DFT results

[PBE0@PBE] Pb2SbBr (P3m1), +1.5% biaxial strain in the (0001) plane, other dimensions held: theoretical minimum direct energy gap = 1.298 eV